Simulation summary

formula & case & functional & remark & bond strength (BDE, 0 K) [eV] \\
\hline
gas-phase dissociation SnCl2(PMe3) → SnCl(PMe3) + Cl & - & r2SCAN-D4//ωB97X-D3(BJ) & not checked against measurements & 4.00 \\
vapor-phase elimination of atomic H from SbH$_{3}$ to give SbH$_{2}$ & - & PBE0-D3(BJ)//ωB97X-D3(BJ) & not checked against measurements & 2.71 \\
the gas-phase dissociation TaCl4(OH) → TaCl4 + OH & - & r2SCAN-D4//ωB97X-D3(BJ) & not checked against measurements & 4.41 \\
vapor-phase elimination of atomic F from WSF$_{4}$ to give WSF$_{3}$ & - & r2SCAN-D4//ωB97X-D3(BJ) & not checked against measurements & 5.61 \\
vapor-phase elimination of atomic H from HO$_{2}$ to give O$_{2}$ & parent molecule: hydroperoxyl radical & B2GP-PLYP-D3(BJ)//ωB97X-D3(BJ) & not checked against measurements & 1.86 \\
the gas-phase dissociation GaCl2(NEt2) → GaCl(NEt2) + Cl & - & ωB97M-V//ωB97X-D3(BJ) & not checked against measurements & 4.35 \\
gas-phase dissociation GaMeCl2 → GaMeCl + Cl & - & ωB97M-V//ωB97X-D3(BJ) & not checked against measurements & 4.38 \\
vapor-phase elimination of atomic F from SnF$_{3}$(NH$_{2}$) to give SnF$_{2}$(NH$_{2}$) & - & PBE0-D3(BJ)//ωB97X-D3(BJ) & not checked against measurements & 4.46 \\
the gas-phase dissociation FeCl2(CO)2 → FeCl2(CO) + CO & - & ωB97M-V//ωB97X-D3(BJ) & not checked against measurements & 0.49 \\
gas-phase dissociation AlBr3(SMe2) → AlBr3 + Me2S & - & ωB97M-V//ωB97X-D3(BJ) & not checked against measurements & 1.25 \\
gas-phase dissociation InMe2(nPr) → InMe2 + nPr & - & CCSD(T)//ωB97X-D3(BJ) & not checked against measurements & 2.58 \\
gas-phase dissociation GaCl(NMe3) → GaCl + NMe3 & - & r2SCAN-D4//ωB97X-D3(BJ) & not checked against measurements & 0.61 \\
vapor-phase elimination of atomic I from GeFI to give GeF & - & PBE0-D3(BJ)//ωB97X-D3(BJ) & not checked against measurements & 2.94 \\
the gas-phase dissociation Si5H12 → Si(SiH3)3 + SiH3 & - & r2SCAN-D4//ωB97X-D3(BJ) & not checked against measurements & 2.90 \\
vapor-phase elimination of atomic Cl from SbHCl$_{2}$ to give SbHCl & - & r2SCAN-D4//ωB97X-D3(BJ) & not checked against measurements & 3.30 \\
gas-phase dissociation GeMe3Br → GeMe2Br + CH3 & - & PBE0-D3(BJ)//ωB97X-D3(BJ) & not checked against measurements & 3.28 \\